Simulation summary

compound & space group & system & theory & remark & result \\
\hline
NaCaAs & F-43m, #216 & - & HSE06+BSE & - & median energy of the optical transitions 3.737 eV \\
BeCu$_{2}$GeS$_{4}$ & I-4, #82 & (001) biaxial strain, ε = -1.5% & r²SCAN & - & median energy of the optical transitions 5.531 eV; energy relative to the unstrained cell 3.239 meV/atom; mean in-plane stress, positive in tension -1.922 GPa \\
Mg$_{3}$Al$_{2}$P$_{4}$ & C2/c, #15 & at 6 GPa & r²SCAN+D3(BJ) & - & median energy of the optical transitions 5.044 eV \\
2H-tungsten ditelluride & - & at 3 GPa & HSE06 & - & median energy of the optical transitions 4.174 eV \\
RbLiGeF6 & P312 & +2% biaxial strain in the (11-20) plane & r²SCAN & - & median energy of the optical transitions 16.80 eV; energy relative to the unstrained cell 1.215 meV/atom; mean in-plane stress, positive in tension 1.032 GPa \\
LiTiPtGa & F-43m, #216 & - & PBEsol & - & median energy of the optical transitions 2.426 eV; Poisson's ratio (Hill average) 0.279; longitudinal speed of sound in a polycrystal 5.162 km/s; transverse speed of sound in a polycrystal 2.858 km/s; elastic Debye temperature 394.0 K \\
Sc$_{3}$FeO$_{6}$ & Cmc2$_{1}$, #36 & - & GW (G0W0@r²SCAN) & not the ground state & median energy of the optical transitions 9.648 eV \\
silver pyrosilicate (Ag$_{6}$Si$_{2}$O$_{7}$) & P2/c, #13 & - & r²SCAN0 & doubtful: the cell may not be fully relaxed & median energy of the optical transitions 8.683 eV \\
GaNbF8 & Cmmm & - & r²SCAN+D3(BJ) & - & median energy of the optical transitions 10.75 eV \\
8H-silicon carbide & - & under +1.8% shear between [11-20] and [1-100] & TM & - & median energy of the optical transitions 7.346 eV \\
YScCO & P6$_{3}$mc, #186 & same cell size and shape as YAlCO & r²SCAN & - & median energy of the optical transitions 4.551 eV \\
tellurium disulfide (TeS$_{2}$) & P4$_{1}$2$_{1}$2, #92 & - & SCAN & - & median energy of the optical transitions 3.099 eV \\